* bare TiN(100) against amorphous HfO2 terminated by 6.7 OH per nm², initial uptake of MoO2Cl2 after the inhibitor acetylacetone (enol) (100 Pa; a layer with a one-molecule gap in each cell wherever it stays), P_prec = 10 Pa: transition-state theory on r2SCAN+rVV10 (no better than guessing on published processes) (remark: this method missed its lab check on sticking probabilities; first steps on ideal surfaces, not a film's selectivity; one patch of a glass that a learned potential made; this approach missed its lab check on selectivity; uptake on HfO2 is rough; uptake on TiN(100) is rough) lg of the uptake rate on TiN(100) relative to that on HfO2, at 250 °C 0.0, lg of the uptake rate on TiN(100) relative to that on HfO2, at 400 °C 0.1